Computed values

Formula, Space group, System, Functional, Result
bridgmanite (MgSiO3), Pnma, "H substituting for O (4-fold site), 1 in 24", HSE06, "unit-cell parameter a 4.934 angstrom; b-axis length 6.952 angstrom; unit-cell edge length c 4.762 angstrom; doped-site bond distance d_avg, averaged over the 4 nearest neighbours 1.968 angstrom; relative change in volume per atom 1.040 %"
PtRh2Ir(11-20), R-3m, 4.1 Å slab, SevenNet-0 (machine-learned potential), E_surf 2.11 J/m^2
Ni2BaGe(11-20), R-3m, 4.1 Å slab, r2SCAN, E_surf 1.02 J/m^2
stannite-type ZnCu2GeSe4, -, "Te dopant on a Cu site (Te_Cu), 1 of 10 replaced", PBEsol, computed gap between the highest occupied and lowest unoccupied levels 0.000 eV
Na5Li3, Im-3m, "Hf substituting for Na (next to 8 Na), 1 in 20", SevenNet-0 (machine-learned potential), ΔE_sub 3.08 eV
Al2Pt2Ba(100), P4/nmm, 6.6 Å slab, PBEsol, computed band gap Eg 0.00 eV
InCdAgSe3(010), Cm, 8.5 Å slab, HSE12s, conduction band minimum below the vacuum level 4.17 eV
GaNiO3(100), R-3, 8.2 Å slab, HSE03, computed band gap Eg 1.22 eV